DFT results

cubic diamond (carbon), substitutional Sb atom, charge 0, spin 1/2, about C3v symmetry, nucleus: C with 4 C at 1.54 to 1.55 Å, 4.37 Å from the atom with the most spin, mean of 3 alike
functional: PBEsol on HSE06 geometries
remark: the cell is far too small for this state
A_iso(¹³C): 28.8 MHz
b(¹³C) (where A∥ = a + 2b): 0.06 MHz
∫(ρ↑ − ρ↓) dV over the atom's Voronoi cell: 0.005 electrons

amorphous 1:1:4 indium-gallium-zinc oxide, O atom (bonded to 3 In; 3.96 Å from the defect) at interstitial H (charge -1; as H on metal; nearest metals Zn at 1.7 Å, In at 2.0 Å, Zn at 2.8 Å, In at 3.3 Å and Zn at 3.4 Å)
functional: r²SCAN
remark: such values missed their lab check; a learned potential made the glass; usually not the lowest form at this charge
oxygen-17 quadrupolar coupling C_Q: 3.82 MHz
quadrupolar asymmetry: 0.49

a shorted capacitor of tetragonal (P4mm) PbTiO3 (001) between Cr(001) electrodes, 16 cation planes thick, ending in TiO2 below and PbO above, bcc Cr strained to fit the film, abrupt single-domain model, polarized toward the top interface, at the interface that the polarization points away from
functional: r2SCAN+rVV10
remark: not checked against measurements
density of atomic contacts across the interface between film-side O and electrode-side Cr: 13.3 per nm²
length of the shortest contact between oxygen in the film and chromium in the electrode: 1.87 angstrom
mean separation of film O and electrode Cr atoms in contact across the interface: 1.87 angstrom
density of atomic contacts across the interface between film-side Ti and electrode-side Cr: 33.2 per nm²
length of the shortest contact between titanium in the film and chromium in the electrode: 2.93 angstrom
mean separation of film Ti and electrode Cr atoms in contact across the interface: 3.05 angstrom

tetragonal dititanium nitride (Ti2N) (No. 136), Cd-on-N substitution, chemical potentials bounded by the elemental phases or spontaneous vacancy formation, competing compounds not considered
functional: PBEsol on r2SCAN geometries
remark: not checked against measurements
defect formation energy of dissolved Cd, Ti-rich chemical potentials, bulk Cd reference: 5.31 eV
defect formation energy of dissolved Cd, N-rich chemical potentials, bulk Cd reference: 9.73 eV

Si(111) with a monolayer of F (one on each outermost Si atom), etch step (*Si)2SiF2 + Br2(g) → (*Si)SiBrF2 + *SiBr (Br2 breaking the Si-Si back bond; once the site has reacted with 1 F2), supercell cross-section 1.15 nm²
functional: HSE06-D3(BJ)//r2SCAN+rVV10
remark: not checked against measurements; an adsorbed atom starts beneath the surface
E_ads = E(surface + reactant) − E(surface) − E(reactant): -0.24 eV

amorphous In-Ga oxide (In:Ga = 1:2), Ga atom (bonded to 5 O; 3.38 Å from the defect) at interstitial H (charge -1; as a hydroxyl; nearest metals Ga at 2.4 Å, Ga at 2.4 Å, Ga at 2.5 Å, Ga at 2.7 Å and In at 2.9 Å)
functional: HSE06 on r2SCAN geometries
remark: such values missed their lab check; a learned potential made the glass; metals trap two of the electrons, and in HSE06 such forms are almost never as stable as charge +1; includes a lasting rearrangement of the glass
C_Q(⁷¹Ga): -20.0 MHz

the reaction CoCl2* + Si* → CoCl* + SiCl* on Co/Si-terminated CoSi(100) precovered with 13.7 Si per nm², 1.17 nm² cell
functional: rev-vdW-DF2
remark: this method puts whole depositions too far uphill; it may split as it lands; the surface itself rearranges; the layer rearranges into a higher form than its reference, and a lower one may exist
ΔrE for separately adsorbed species: -0.91 eV

cubic cobalt metal (Co) (No. 225), freestanding [100]-oriented nanowire, 1 nm in diameter,, 26 atoms/cell
functional: RPBE on rescaled PBEsol geometries
remark: a lower magnetic state may have been missed
highest atom-resolved magnetic moment: 1.94 μ_B
algebraically smallest magnetic moment on any atom (largest moment defined as positive): 1.68 μ_B
Σμ_i over all atoms in the 26-atom cell: 46.82 μ_B

(Ca, Ta) co-doped monoclinic Hf0.5Zr0.5O2 (P21/c) with 6.25% Ca and 12.5% Ta on the cation sites, unstressed, disorder represented by a single Hf13Zr13Ta4Ca2O64 quasirandom cell
functional: r2SCAN+rVV10
one third of the trace of the static dielectric tensor at fixed strain: 19.2
smallest principal component of the clamped static dielectric tensor: 15.5
middle principal static relative permittivity at fixed strain: 20.1
largest principal static dielectric constant at fixed strain: 21.9

amorphous ternary oxide containing indium and gallium in a mole ratio of 3 to 1, O atom (bonded to 3 In and 1 Ga; 2.96 Å from the defect) at interstitial H (charge -1; as a hydroxyl; nearest metals Ga at 2.7 Å, Ga at 2.7 Å, In at 2.8 Å, In at 2.8 Å and Ga at 3.2 Å)
functional: HSE06 on r2SCAN geometries
remark: such values missed their lab check; a learned potential made the glass; metals trap two of the electrons, and in HSE06 such forms are almost never as stable as charge +1; includes a lasting rearrangement of the glass; the sign means little, as η is near 1
oxygen-17 quadrupolar coupling C_Q: -2.12 MHz

freestanding (-111)-oriented monoclinic ZrO2 (P21/c) thin film with a thickness of 6 cation layers, with 2 H2O taken up on each face, doped with 1 Ti for Zr per 44 Å² cell, dopants in the outermost cation layer
functional: one-shot HSE06 on r2SCAN+rVV10 orbitals and geometries
remark: the same calculation in r2SCAN+rVV10 missed its lab check
titanium segregation energy E_seg (zero at mid-film, negative = more stable): -0.205 eV per Ti

rutile germanium(IV) oxide, interstitial H next to a N-on-O substitution, charge +1, Cs symmetry, atom: the defect's N, with 3 Ge as neighbours
functional: r²SCAN
largest eigenvalue of the on-site force-constant matrix (all other atoms held fixed): 29.0 eV/Å²
second-largest eigenvalue of the single-atom Hessian (all other atoms frozen): 24.2 eV/Å²
smallest eigenvalue of the on-site force-constant matrix with all other atoms held fixed: 9.87 eV/Å²